ordered Ge0.5Si0.5CrTe3 [R3] was studied in rVV10, where its formation energy from the elements equals -0.11 eV atom⁻¹.

Ni substituting for Co in CoPtSi4 [R-3m] (1 in 4) was studied in GGA-PBE, where its electronic density of states near the Fermi level (within about 0.4 eV) equals 0.198 states/eV per atom.

Within PBE+SOC, a (0001)-oriented Sn2Li5 surface [R-3m] (film thickness 6.6 Å) (remark: doubtful: it includes the strain energy of another functional's geometry) is found to have a γ_surf of 0.66 J m⁻².

Within LDA, a sheet of alpha-MgCl2 [R-3m] (3 layers) is found to have a calculated VBM–CBM gap of 5.51 eV. Experiment gives bulk MgCl2 (R-3m) a band gap of 9.2 eV.

Within GGA-PBEsol, a V_N^0 center (site 3 of 4) in GeSi2N4 [Cc] (28-atom supercell, referenced to the pure elements) (remark: doubtful: it includes the strain energy of another functional's geometry) is found to have an E_form of 4.37 eV.

AgCuAl3 [P3m1] was studied in GGA-PBEsol, where its V/N equals 16.1 A^3/atom.

Within BLYP, a (110)-oriented NiPdCoMn surface [Pmm2] (film thickness 4.2 Å) (remark: doubtful: it includes the strain energy of another functional's geometry) is found to have a γ_surf of 1.29 J m⁻².

Within GGA-PBE, an Y_Ca center (5-fold site) in BiAlCa4 [P4mm] (1 out of 16) (remark: doubtful) is found to have an electronic density of states near the Fermi level (within about 0.4 eV) of 0.780 states/eV per atom.

A 2D slab of ZrSnO4 was studied in GGA-PBEsol, where its conduction band minimum below the vacuum level equals 5.37 eV.

An In_Co center (6-fold site) in Co3O4 [I41/amd] (1 out of 12) was studied in SCAN (remark: doubtful: a reported test of magnetic order or of stability may not show what is said of it), where its M_tot per cell equals 10 μ_B.

Within GGA-PBE, the (001) surface of ZnP2O6 [C2/c] (7.1 Å film) is found to have a conduction band minimum below the vacuum level of 4.90 eV.

Zn3Ti3N [Fd-3m] was studied in GGA-PBEsol, where its lattice parameter a equals 11.34 Å.

Within GGA-PBE, K4Sb2O5 [Amm2] is found to have a formation energy from the elements of -1.45 eV atom⁻¹.

A 2D slab of TiWTe4 was studied in GGA-PBEsol, where its electronic density of states near the Fermi level (within about 0.4 eV) equals 0.767 states/eV per atom.

The (110) surface of beta-HgS [F-43m] (8.3 Å film) was studied in PET-MAD-S 1.6 (machine-learned potential), where its γ_surf equals 0.22 J m⁻².

Within MACE-MPA-0 (machine-learned potential), CdZnSiO4 [Imma] is found to have a Debye temperature derived from elastic moduli of 440.1 K.